{"formula": "bare (0001) face of ruthenium", "case": "reaction Ru(EtCp)2 → C14H17Ru* + H* (by C-H scission; Ru(EtCp)2 = bis(ethylcyclopentadienyl)ruthenium) at a full inhibitor layer of 3-hexyne (bound by hexyne → C6H9* + ½ H2; 3.2 per nm²), less one molecule per cell,, 1.57 nm² periodic slab, gas held at 10 Pa", "xc": "transition-state theory on rev-vdW-DF2//r2SCAN+rVV10", "remark": "not checked against measurements; assumes that the H is carried off; with estimated vibrations", "log10(r_net / s⁻¹) per site at 150 °C, competing reactions neglected": -3.0, "log10(r_net / s⁻¹) per site at 250 °C, competing reactions neglected": -2.8, "log10(r_net / s⁻¹) per site at 350 °C, competing reactions neglected": -2.5}
{"formula": "amorphous SiO2 with 4.1 OH/nm²", "case": "reaction [C4H9O3P]H* + Hf(OtBu)4 → [C4H9O3P]Hf(OtBu)3* + tBuOH (Hf(OtBu)4 = tetrakis(tert-butoxo)hafnium) at a full inhibitor layer of butylphosphonic acid (bound by BuPO3H2 + OH* → PC4H10O3* + H2O; 3.4 per nm²), 1.45 nm² periodic slab, gas held at 10 Pa", "xc": "transition-state theory on optB88-vdW//r2SCAN+rVV10", "remark": "not checked against measurements; a chelated product may be lower; crowded by its periodic images; from a constrained structure, not a true saddle; one patch of a glass that a learned potential made; the slab has a lower form; the top may be a constrained point on the way into the layer; with estimated vibrations", "log10(r_net / s⁻¹) per site at 150 °C, competing reactions neglected": 2.0, "log10(r_net / s⁻¹) per site at 250 °C, competing reactions neglected": 0.0, "log10(r_net / s⁻¹) per site at 350 °C, competing reactions neglected": -1.3}